NiSi (space group #62), H-O pair (interstitial H and O off-centre on a vacant Ni site), MnP prototype, 96-site cell, d = 2.68 Å, non-overlapping host neighbour shells, H neighbours: 3 Ni + 1 Si, O neighbours: 3 Si by r2SCAN => change in the relaxation volume on pairing -0.2 Å³, largest displacement of a host atom 0.29 Å, Bader charge of H -0.27 e, shortest H-Ni distance 1.68 Å, Bader charge of O -1.73 e, shortest O-Si distance 1.74 Å
Ru (space group P63/mmc), B-H pair (interstitial B and interstitial H), 96-site supercell, 2.72 Å apart, sharing 2 host neighbours, B beside 6 Ru, H beside 6 Ru by r2SCAN => change in the relaxation volume on pairing -0.1 Å³, largest displacement of a host atom 0.13 Å, Bader charge of B -0.04 e, shortest B-Ru distance 2.02 Å, Bader charge of H -0.20 e, shortest H-Ru distance 1.92 Å
Mo (space group #229), Cl-Cl pair (Cl on Mo's site), 108 sites, pair separation 2.59 Å, site-to-site distance 2.73 Å, zero shared host neighbours by r2SCAN => change in the relaxation volume on pairing 4.1 Å³, largest displacement of a host atom 0.10 Å, Bader charge of Cl -0.75 e, shortest Cl-Mo distance 2.31 Å, displacement of Cl off the lattice site 0.74 Å
AlRu (space group #221), Ti-H pair (Ti on Al's site and interstitial H), CsCl structure type, 108-site supercell model, r = 3.47 Å, 1 common host neighbor, H next to 2 Ru and 2 Al by r2SCAN => change in the relaxation volume on pairing 0.0 Å³, largest displacement of a host atom 0.12 Å, Bader charge of Ti 1.47 e, shortest Ti-Ru distance 2.59 Å, displacement of Ti off the lattice site 0.02 Å, Bader charge of H -0.52 e
Al2Cu (space group #140), Si-O pair (Si on Cu's site and interstitial O), θ-type cell of 96 sites, r = 3.82 Å, 1 common host neighbour, 4 Al around O by r2SCAN => change in the relaxation volume on pairing 0.3 Å³, largest displacement of a host atom 0.24 Å, Bader charge of Si -2.02 e, shortest Si-Cu distance 2.34 Å, displacement of Si off the lattice site 0.01 Å, Bader charge of O -1.83 e
Cu (space group #225), Ag-P pair (Ag on Cu's site and P on Cu's site), separated by 2.68 Å, their lattice sites by 2.53 Å, 4 host atoms adjacent to both, 108-site supercell by r2SCAN => change in the relaxation volume on pairing 0.2 Å³, largest displacement of a host atom 0.08 Å, Bader charge of Ag -0.12 e, shortest Ag-Cu distance 2.59 Å, displacement of Ag off the lattice site 0.00 Å, Bader charge of P -0.55 e